First-principles data

AlB2-type NbB2 (P6/mmm, hexagonal), P = 2 GPa | PBEsol | unit-cell parameter a 3.090 Å | length of lattice vector c 3.279 Å | theoretical density 7.013 g cm⁻³ | average nearest-neighbor distance 1.997 Å | shortest bond length from B to its first coordination sphere 1.784 Å | first-shell B bond distance (max.) 1.784 Å [lab value: NbB2 (hexagonal, P6/mmm) at ambient pressure: a = 3.111 Å, density = 6.97 g/cm³]